DFT results

[one-shot HSE06 on r2SCAN+rVV10 orbitals and geometries] m-ZrO2 (-101) slab in vacuum (P21/c, 8 cation layers), H2O uptake: 3 per 35 Å² per face (remark: not checked against measurements; sensitive to the arrangement of H): Δ(E_vac − E_VBM) relative to the bare film (bulk VBM, mean of the two faces) = -0.28 eV
[one-shot HSE06 on r2SCAN+rVV10 orbitals and geometries] freestanding (100)-oriented Hf0.5Zr0.5O2 thin film 6 cation layers thick, cut from the ferroelectric orthorhombic Pca2_1 phase, polar axis along c, alternating Hf and Zr planes, 1 H2O adsorbed per 26 Å² surface cell on each side (remark: not checked against measurements; sensitive to the arrangement of H): Δ(E_vac − E_VBM) relative to the bare film (bulk VBM, mean of the two faces) = -0.70 eV
[one-shot HSE06 on r2SCAN+rVV10 orbitals and geometries] freestanding (100)-oriented HfO2 thin film 6 cation layers thick, cut from the ferroelectric orthorhombic Pca2_1 phase, polar axis: c, adsorbed NH3: 1 per face, cell area: 25 Å² (remark: not checked against measurements; sensitive to the arrangement of H): Δ(E_vac − E_VBM) relative to the bare film (bulk VBM, mean of the two faces) = -1.92 eV
[one-shot HSE06 on r2SCAN+rVV10 orbitals and geometries] suspended 6-cation-layer-thick TiO2 membrane cut parallel to the (001) plane of anatase (I41/amd), 3 × (NH in place of O) per 57 Å² on each face, 2×2 supercell (remark: not checked against measurements; sensitive to the arrangement of H): Δ(E_vac − E_VBM) relative to the bare film (bulk VBM, mean of the two faces) = -0.42 eV